Calculated properties

r²SCAN gives La4Pt2In5 [#10] a single-crystal elastic constant C46 of 1.7 GPa.
r²SCAN gives Ba2Pt6InAl [#166] an In 5p PDOS per atom integrated over occupied states of 2.4, a centre of gravity of the occupied In 5p states with respect to the Fermi energy of -3.03 eV, an Al 3p PDOS per atom integrated over occupied states of 2.2 and a centre of gravity of the occupied Al 3p states with respect to the Fermi energy of -3.66 eV.
r²SCAN predicts that BaLa2TeO7 [#14] has a heat of formation of -2.86 eV per atom.
r2SCAN+rVV10 predicts that SnTe5 [C2/m] has a centre of gravity of the occupied Te 5p states with respect to the Fermi energy of -2.61 eV.
r2SCAN+rVV10 gives beta-tin(II) sulfide a Sn 5s PDOS per atom integrated over occupied states of 1.8, a centroid of the occupied Sn 5s PDOS (E_VBM = 0) of -5.98 eV, a Sn 5p PDOS per atom integrated over occupied states of 1.7, a S 3p PDOS per atom integrated over occupied states of 4.6 and a centroid of the occupied S 3p PDOS (E_VBM = 0) of -3.47 eV.
r2SCAN+rVV10 gives C10H12Br4N2Pb [C2/m] an energy above the convex hull of 160 meV/atom, an E_coh of 4.51 eV per atom, a density ρ of 3.00 g/cm^3 and a formation enthalpy with spin-orbit coupling of -0.232 eV per atom.
r2SCAN+rVV10 gives C12H9AgN4O3 [P-1] an effective electron mass at 20° to the [101] direction of 6.5 m₀, a me* at 19° from the (010) plane normal of 9.4 m₀ and an effective electron mass at 11° to the [10−1] direction of 36 m₀.
r2SCAN+rVV10 predicts that CsTbMgTe3 [#63] has an energy spacing of the two uppermost valence bands of 0.03 eV.
r²SCAN gives YPt3Al5 [#62] a heat of formation of -1.10 eV per atom.
r2SCAN shifted to the HSE06 gap predicts that cupric phosphate [#14] has a direct optical absorption onset E_onset at 1 μm⁻¹ of 3.77 eV, a calculated excess of the optical onset over the energy gap of 0.18 eV, a direct optical absorption onset E_onset at 10 μm⁻¹ of 4.02 eV, a direct absorption coefficient at 589 nm of 0.00 per μm and a maximum theoretical PV efficiency for a 0.5-micrometer-thick absorber (direct absorption only) of 0.4 %.
r²SCAN gives Ca3V2O8 [R-3m] (remark: elastically unstable) a single-crystal elastic constant C11 of 136 GPa, a single-crystal elastic constant C12 of 59.9 GPa, a single-crystal elastic constant C13 of 84.5 GPa, a single-crystal elastic constant C33 of 256 GPa, a single-crystal elastic constant C44 of -17.2 GPa and a single-crystal elastic constant C14 of 12.6 GPa.
r2SCAN+U gives quadruple perovskite SmCu3Mn4O12 [Im-3] (remark: 4f levels left out) a total mag. moment w/o 4f contribution of 10.00 μB per formula unit, a magnetisation excluding the 4f contribution of 0.60 T and a P(EF) in % without 4f magnetic moments of 100.
r2SCAN+U predicts that Ag2Ni2PtO6 [#12] has a dNN(Ni–O) of 1.98 Å, a dNN(Pt–O) of 2.01 Å and a dNN(Ag–O) of 2.25 Å.
r²SCAN gives Cu14GaSi [Amm2] an average Cu Bader charge of -0.02 e, an average Ga Bader charge of 0.26 e and an average Si Bader charge of -0.03 e.
r²SCAN predicts that Ti3Rh4Zn [P4/mmm] has a dip position in the reflection spectrum of 660 nm and a reflectance at the dip minimum of 46 %.
r²SCAN predicts that Sc8GeAs3Te4 [#166] has a DOS(EF) (with SOC) of 0.42 per eV per atom.